DFT results

HfO2 in the polar orthorhombic Pca2_1 structure with N substituted on 1.56% and H on 1.56% of the anion sites, stress-free, Hf32O62NH cell, uniform polarization reversal with the polar and spacer layers swapping roles / HSE06 on r2SCAN+rVV10 geometries (remark: another path to the same state is lower) / calculated bandgap (at the transition state) 5.25 eV
AlN in the flat-layer P6_3/mmc-type hexagonal structure (planarity imposed), with Zn on 16.7% and Ti on 16.7% of cation sites, clamped to the wurtzite phase's (0001) plane at +2% biaxial strain, one quasi-random Al32Zn8Ti8N48 cell / HSE06 on r2SCAN+rVV10 geometries (remark: this method missed its lab check) / calculated bandgap (counting any defect levels) 1.30 eV
Pb-substituted Ruddlesden-Popper Sr4Ti3O10 (4 Pb on Sr sites per 2 f.u.), lowest arrangement found, stress-free, space group P1 / HSE06 on r2SCAN+rVV10 geometries (remark: not checked against measurements; its symmetry isn't settled) / calculated bandgap 3.23 eV
monoclinic (P21/c) Hf0.5Zr0.5O2 with Tb on 6.25% of the cation sites and compensating vacancies on 1.56% of the O sites, stress-free, one quasi-random Hf15Zr15Tb2O63 cell / hybrid DFT (HSE06) (remark: not checked against measurements; 4f levels left out) / calculated bandgap (counting any defect levels) 5.37 eV